{"compound": "gaseous CoOBr2", "system": "name: dibromooxocobalt", "method": "B2GP-PLYP-D3(BJ)//ωB97X-D3(BJ)", "remark": "not checked against measurements; the double hybrid and the other functionals disagree; not a one-electron transition, so may not be a spectrum's first strong band", "vertical detachment energy of the anion [eV]": 6.12}